First-principles data

crystal & case & method & remark & AIM atomic charge of the reacting Si at the TS geometry [e] & AIM atomic charge of the reacting O at the TS geometry [e] \\
\hline
bare (0001) surface of α-quartz SiO$_{2}$, capped by siloxane (Si–O–Si) bridges & etch step (*O)SiF3 + Cl2(g) → *OCl + SiClF3(g) (Cl2 breaking the last Si-O back bond; once the site has reacted with 3 HF), supercell cross-section 1.44 nm² & r²SCAN+rVV10 & charges from the smooth valence density & 3.21 & -1.23 \\